Simulation summary

Crystal; System; Theory; Remark; Free-surface segregation energy from a substitutional site in bulk Rh (negative if bound) (solute on the Rh fracture surface) [eV]
Ta solute at the Rh(111)∥BLG coincidence-lattice interface; one solute per 0.81 nm² of interface, 13:16 surface-cell match, rotation angle 13.9°, graphene under -1.6% and -1.6% in-plane strain; r2SCAN+rVV10; "not checked against measurements; an idealized interface, with no sites tried inside the graphene; the host has moments that may be an artifact"; -0.43